LAK on r²SCAN geometries predicts that an O atom (neighbours Ga at 1.86 Å (which has 4 O), Zn at 1.90 Å (4 O), In at 2.10 Å (4 O); 2.7 Å from the defect) at an O vacancy (charge +1; the missing O was bonded to 2 In and 1 Zn; nearest metals Zn at 1.9 Å, In at 2.2 Å, In at 2.5 Å, Zn at 2.8 Å and Zn at 3.1 Å) in InGaZnO4 quenched into the amorphous state at 270 K ps⁻¹ (remark: a learned potential made the glass; this form is never the stable one in HSE06) has a net s spin on the atom (in its PAW sphere) of 0.007 electrons and a net p spin on the atom (in its PAW sphere) of 0.058 electrons.